Crystal & System & Theory & Remark & Quadrupole coupling C_Q of ⁶⁷Zn [MHz] \\
\hline
InGaZnO4 in the amorphous phase & Zn atom (bonded to 4 O; 3.75 Å from the defect) at an O vacancy holding one H (charge -1; as H on metal; the missing O was bonded to 2 Ga and 1 Zn; nearest metals Zn at 1.6 Å, Ga at 1.8 Å, Ga at 1.9 Å, Zn at 3.2 Å and In at 3.3 Å) & LAK on r2SCAN geometries & such values missed their lab check; a learned potential made the glass; it may ionize in a larger cell; metals trap two of the electrons, and in HSE06 such forms are almost never as stable as charge +1 & 34.8 \\